DFT results

Q: What does r2SCAN give for La3Pt3Ga8 (space group C2/m)?
A: The lanthanum 5d density of states at the Fermi energy per eV per lanthanum atom is 0.53, the lanthanum 4f density of states at the Fermi energy per eV per lanthanum atom is 0.089, the platinum 5d density of states at the Fermi energy per eV per platinum atom is 0.21, the gallium 4s density of states at the Fermi energy per eV per gallium atom is 0.045 and the gallium 4p density of states at the Fermi energy per eV per gallium atom is 0.28.

Q: What does r2SCAN give for Zr2Pd9Te (space group P4/mmm)?
A: The zirconium 4d density of states at the Fermi energy per eV per zirconium atom is 0.41, the palladium 4d density of states at the Fermi energy per eV per palladium atom is 0.30, the tellurium 5s density of states at the Fermi energy per eV per tellurium atom is 0.024 and the tellurium 5p density of states at the Fermi energy per eV per tellurium atom is 1.37.

Task: estimate the r2SCAN result for HoRhIn (space group #189).
Answer: holmium 5d density of states at the Fermi energy per eV per holmium atom 0.60, rhodium 4d density of states at the Fermi energy per eV per rhodium atom 0.42, indium 5s density of states at the Fermi energy per eV per indium atom 0.038 and indium 5p density of states at the Fermi energy per eV per indium atom 0.53

Q: What does r2SCAN give for FeZn5 (space group Cmmm)?
A: The iron 3d density of states at the Fermi energy per eV per iron atom is 0.73 and the zinc 3d density of states at the Fermi energy per eV per zinc atom is 0.006.

Q: What does r2SCAN give for Ca3La2Au4 (space group #14)?
A: The calcium 3d density of states at the Fermi energy per eV per calcium atom is 0.42, the lanthanum 5d density of states at the Fermi energy per eV per lanthanum atom is 1.42, the lanthanum 4f density of states at the Fermi energy per eV per lanthanum atom is 0.13 and the gold 5d density of states at the Fermi energy per eV per gold atom is 0.050.

Task: estimate the r2SCAN result for MgAg3 (space group #139).
Answer: silver 4d density of states at the Fermi energy per eV per silver atom 0.034

Q: What does r2SCAN give for Sc3Ni2Zn9 (space group #71)?
A: The scandium 3d density of states at the Fermi energy per eV per scandium atom is 1.35, the nickel 3d density of states at the Fermi energy per eV per nickel atom is 0.67 and the zinc 3d density of states at the Fermi energy per eV per zinc atom is 0.014.

Task: estimate the r2SCAN result for La3SnO6 (space group Cmc21).
Answer: lanthanum 5d density of states at the Fermi energy per eV per lanthanum atom 0.027, lanthanum 4f density of states at the Fermi energy per eV per lanthanum atom 0.009, tin 5s density of states at the Fermi energy per eV per tin atom 0.24, tin 5p density of states at the Fermi energy per eV per tin atom 0.058 and oxygen 2p density of states at the Fermi energy per eV per oxygen atom 0.050

Task: estimate the r2SCAN result for La3MgGa2 (space group #123).
Answer: lanthanum 5d density of states at the Fermi energy per eV per lanthanum atom 0.70, lanthanum 4f density of states at the Fermi energy per eV per lanthanum atom 0.11, gallium 4s density of states at the Fermi energy per eV per gallium atom 0.037 and gallium 4p density of states at the Fermi energy per eV per gallium atom 0.39

Task: estimate the r2SCAN result for Y3IrPt2Sn3 (space group P-62m).
Answer: yttrium 4d density of states at the Fermi energy per eV per yttrium atom 0.47, iridium 5d density of states at the Fermi energy per eV per iridium atom 0.23, platinum 5d density of states at the Fermi energy per eV per platinum atom 0.16, tin 5s density of states at the Fermi energy per eV per tin atom 0.010 and tin 5p density of states at the Fermi energy per eV per tin atom 0.32

Task: estimate the r2SCAN result for Sc4SnSiC2 (space group P-6m2).
Answer: scandium 3d density of states at the Fermi energy per eV per scandium atom 0.22, tin 5s density of states at the Fermi energy per eV per tin atom 0.033, tin 5p density of states at the Fermi energy per eV per tin atom 0.26, silicon 3p density of states at the Fermi energy per eV per silicon atom 0.33 and carbon 2p density of states at the Fermi energy per eV per carbon atom 0.012

Task: estimate the r²SCAN+rVV10 result for Sn3AsSCl (space group #11).
Answer: tin 5s density of states at the Fermi energy per eV per tin atom 0.002, tin 5p density of states at the Fermi energy per eV per tin atom 0.007, arsenic 4s density of states at the Fermi energy per eV per arsenic atom 0.002, arsenic 4p density of states at the Fermi energy per eV per arsenic atom 0.003, sulfur 3p density of states at the Fermi energy per eV per sulfur atom 0.002 and chlorine 3p density of states at the Fermi energy per eV per chlorine atom 0.00

Task: estimate the r2SCAN result for Hf3Ru2Cu (space group #123).
Answer: hafnium 5d density of states at the Fermi energy per eV per hafnium atom 0.59, ruthenium 4d density of states at the Fermi energy per eV per ruthenium atom 0.17 and copper 3d density of states at the Fermi energy per eV per copper atom 0.18

Task: estimate the r2SCAN result for Mg4Ag2Zn2Ga (space group P-1).
Answer: silver 4d density of states at the Fermi energy per eV per silver atom 0.028, zinc 3d density of states at the Fermi energy per eV per zinc atom 0.005, gallium 4s density of states at the Fermi energy per eV per gallium atom 0.066 and gallium 4p density of states at the Fermi energy per eV per gallium atom 0.36

Task: estimate the r²SCAN+rVV10 result for CsPd2Cl8 (space group #10).
Answer: palladium 4d density of states at the Fermi energy per eV per palladium atom 0.18 and chlorine 3p density of states at the Fermi energy per eV per chlorine atom 0.090

Task: estimate the r2SCAN result for La3RhSn3Ge2 (space group #189).
Answer: germanium 4p density of states at the Fermi energy per eV per germanium atom 0.51